Computed values

Within DFT-r2SCAN, monoclinic BaAgB3S6 (Cc, No. 9) is found to have a V_zz at the Ag nucleus of 5.03 ×10²¹ V/m², a (V_xx − V_yy)/V_zz at the Ag site of 0.75, a V_zz at the Ba nucleus of -3.97 ×10²¹ V/m², a (V_xx − V_yy)/V_zz at the Ba site of 0.91, a magnitude of the Ba quadrupole coupling constant of 22.7 MHz and a highest Ba NQR frequency of 12.8 MHz.

Within DFT-r2SCAN, Pd9Au2Sb (P4/mmm) is found to have a worst-axis resistivity scaling figure of merit ρ_0 × λ of 17.0 ×10⁻¹⁶ Ω m².

Within DFT-r2SCAN, monoclinic Ba2PdIn2 (C2/m, No. 12) is found to have a barium 5d density of states at the Fermi energy per eV per barium atom of 0.62, a palladium 4d density of states at the Fermi energy per eV per palladium atom of 0.22, an indium 5s density of states at the Fermi energy per eV per indium atom of 0.043 and an indium 5p density of states at the Fermi energy per eV per indium atom of 0.92.

Within DFT-r2SCAN, hexagonal Hf3RhCu2Al3 (P-62m, No. 189) is found to have a V_zz at the Cu nucleus of -3.31 ×10²¹ V/m², a (V_xx − V_yy)/V_zz at the Cu site of 0.00, a magnitude of the Cu quadrupole coupling constant of 17.6 MHz, a highest Cu NQR frequency of 8.81 MHz, a V_zz at the Al nucleus of -1.12 ×10²¹ V/m² and a (V_xx − V_yy)/V_zz at the Al site of 0.30.

orthorhombic WNiB2 (Pnma, No. 62) was studied in DFT-r2SCAN, where its volume-specific absorption cross-section σ_abs/V of a small sphere in H₂O (400–700 nm) equals 13 μm²/μm³ and its volume-specific absorption cross-section σ_abs/V of a small sphere in H₂O (700–1350 nm) equals 4.2 μm²/μm³.

Within DFT-r2SCAN, orthorhombic La3Ni2Al3 (Cmcm, No. 63) is found to have a lanthanum 5d density of states at the Fermi energy per eV per lanthanum atom of 1.03, a lanthanum 4f density of states at the Fermi energy per eV per lanthanum atom of 0.11, a nickel 3d density of states at the Fermi energy per eV per nickel atom of 0.46 and an aluminum 3p density of states at the Fermi energy per eV per aluminum atom of 0.57.

NaCuZrTeSe2 (Cmcm) was studied in DFT-r2SCAN, where its CIELAB lightness L* equals 68, its CIE a* equals -5, its b* value equals 2 and its CIELAB chroma C* equals 6.

orthorhombic Y3Zn4Ga4 (Immm, No. 71) was studied in DFT-r2SCAN, where its density of states at the Fermi level equals 0.21 per eV per atom.

orthorhombic CeIrSi2 (Cmcm, No. 63) was studied in DFT-r2SCAN, where its width of the photon-energy range with hyperbolic dispersion equals 0.00 eV and its interband ε_2 averaged over 800–2500 nm equals 42.

Within r2SCAN+rVV10, orthorhombic CaAu2SnS4 (I222, No. 23) (remark: elastically unstable) is found to have a ρ_calc of 5.81 g/cc.

Within r2SCAN+rVV10, orthorhombic K2TlS2 (Cmc21, No. 36) is found to have a volume per atom of 29 Å^3/atom.

Within DFT-r2SCAN, monoclinic Pb2P3O10 (Cm, No. 8) is found to have an interband ε_2 averaged over 800–2500 nm of 2.0.